Ir13Fe3 in Amm2, orthorhombic | r2SCAN | bulk modulus K 320 GPa
C5H8N2 in P21/c, monoclinic | r2SCAN+rVV10 | bulk modulus K 12 GPa